Crystal	Space group	Theory	Result
CoSb2	Pnnm	HSE06+SOC	intrinsic σ/τ along c at room temperature 720 ×10¹⁸ per Ω m s; intrinsic σ/τ along c at 600 K 720 ×10¹⁸ per Ω m s; intrinsic σ/τ along c at 900 K 730 ×10¹⁸ per Ω m s
MgGaAlS₄	I4̄	r²SCAN	ΔE_hull 8 meV per atom; energy of cohesion 4.09 eV/atom; calculated density 2.67 g/cm^3